Crystal  Symmetry  Case  Functional  Result
Pd$_7$Se$_2$  P2$_1$/c  -  r²SCAN  principal plasma energy ratio ħω_p,mid/ħω_p,max 0.98; solar absorptance of a flat surface 43 %; T$_{vis}$ (daylight, 10 nm thick film) 27 %; plasmonic figure of merit −ε′/ε″ at 633 nm 0.06; R(633 nm) 53 %; reflectance contrast between polarisations at 633 nm 3 points
WC-type NbN  P-6m2  (10-11) surface  r²SCAN  surface energy σ 3.0 J/m2
MgV2O6  P-1  (100) surface  r²SCAN  surface energy σ 0.7 J/m2
phenacite-type Zn$_2$GeO$_4$(21$\bar{3}$1) slab  -  -  r²SCAN  VBM depth below vacuum 6.8 eV
Nb$_6$KSe$_8$  P$\bar{3}$  -  r2SCAN+rVV10  density ρ 6.61 g/cm³; E$_{hull}$ (compound itself excluded from the hull) -8 meV atom⁻¹; cohesive energy per atom 5.31 eV atom⁻¹; electronic density of states at the Fermi level N(E$_F$) 0.15 per eV per atom
Hf$_6$ON$_2$  P$\bar{3}$1m  -  r²SCAN  Drude plasma frequency calculated with r2SCAN 2.66 eV; electrical resistivity of a square nanowire 8 nm wide at room temperature (r2SCAN) 127.8 uOhm cm; phonon contribution to the resistivity at 77 K (Ziman formula, r2SCAN meta-GGA) 15.85 uOhm cm; Drude mean free time of electrons at room temperature from the r2SCAN functional 6.3 fs; temperature coefficient of resistivity (TCR) due to electron-phonon scattering at room temperature, calculated with r2SCAN 0.392 % per K; resistivity ratio of the least conductive to the most conductive direction at the r2SCAN level 1.03
Zn$_3$CuBa$_3$  C2/m  -  r²SCAN  width of the photon-energy range with indefinite permittivity 0.00 eV; metric chroma (C*) 10; color coordinate L* 81.5; color coordinate a* -1; b* 10; minimum ħω_p over polarizations 1.88 eV
SnCdAg$_2$Te$_3$Se  Cm  -  HSE  calculated bandgap energy 0.6 eV
Cu2Al2Te3S  C2  -  r2SCAN+rVV10  pressure derivative of the average refractive index (dn/dP) 0.31 10⁻³ per GPa; largest stress-optical coefficient 36.65 per TPa; maximum acousto-optical figure of merit n⁶p²/(ρv³) for longitudinal sound waves 10.66 10⁻¹⁵ s³/kg; Brillouin figure (n⁷p²/ρv)_max 198 10⁻⁹ m² s/kg
InSiAs  Imm2  -  r2SCAN+rVV10  enthalpy of formation -0.1 eV atom⁻¹
Ba4GeAs4  P-43n  -  r2SCAN+rVV10  compression modulus 41 GPa
AlTi4N3  P63/mmc  -  linear response in r2SCAN  electron-phonon mass enhancement parameter λ 0.12